First-principles data

Crystal, Space group, System, experimental value, Functional, Remark, Result
triclinic ordered Ti₀.₅Hf₀.₅SnO₄, P1̄, -, -, MACE-MPA-0 (machine-learned potential), -, min. optical phonon freq. at Γ (imag. as negative) 77.74 cm⁻¹
NiAs-type AlP, P63/mmc, -, -, DFT-r2SCAN, -, average DOS within approximately ±0.2 eV of the Fermi level 0.117 states/eV per atom
orthorhombic As1 B3 P2, Imm2, -, -, DFT-PBEsol, -, longitudinal sound speed in the polycrystalline material 9.688 km s⁻¹; polycrystalline shear wave velocity 6.260 km s⁻¹; Debye temperature from elastic constants 888.4 K
orthorhombic ordered Ta₀.₅Nb₀.₅As₀.₅P₀.₅, Imm2, (010)-plane biaxial strain: +1.5%, -, DFT-PBEsol, -, average Fermi velocity 3.318 10⁵ m/s; elastic strain energy 6.050 meV/atom; average in-plane stress (tensile positive) 4.007 GPa
KBe2BO3F2, R32, -, "a = 4.427, c = 18.744 Å, density 2.4 g/cm³ (single crystal)", DFT-PBEsol, -, unit-cell edge length a 4.432 Å; c lattice constant 18.80 Å; density 2.397 g/cm^3; ⟨dNN⟩ 1.598 Å; smallest first-neighbour distance of fluorine 1.531 Å; distance from F to its farthest first-shell neighbor 1.531 Å
tetragonal Nb1 O5 Ta1, I4mm, -, -, DFT-PBEsol, -, formation enthalpy -2.66 eV per atom
cubic O4 V3, Fd3̄m, -, -, DFT (LDA), -, magnetic moment 0.41 μB per atom
monoclinic ordered Mg₀.₅Zn₀.₅SiN₂, P2₁, -, -, MACE-MPA-0 (machine-learned potential), -, atomic volume 10.8 A^3/atom
tetragonal Ge1 Ti1 Y1, P4/nmm, -, -, DFT (LDA), -, average DOS within approximately ±0.2 eV of the Fermi level 1.092 states/eV per atom
monoclinic Al2 As3 In1, Cm, -, -, DFT-PBEsol, -, calculated energy band gap 1.04 eV
orthorhombic Br2 Cd1 Ge1 O2, Pmm2, at 3 GPa, -, DFT (LDA), -, atomic volume 17.3 A^3/atom
trigonal Al2 N3 Sc1, P3m1, -, -, DFT-HSE06, -, calculated energy band gap 4.20 eV
Ca4GeN4, P21/c, +3% biaxial strain in the (010) plane, -, DFT-PBEsol, -, electron band mass 0.32 mₑ
hexagonal Cu3 Si1, P6̄m2, -, -, PBEsol+D3, doubtful, average Fermi velocity 7.685 10⁵ m/s
monoclinic ordered Hf₀.₅Ti₀.₅Ge₀.₅Si₁.₅, C2, (010)-plane biaxial strain: -2.4%, -, DFT-PBE, -, atomic volume 15.1 A^3/atom
Ag3In4, I4/mmm, -, -, WC, -, average DOS within approximately ±0.2 eV of the Fermi level 0.323 states/eV per atom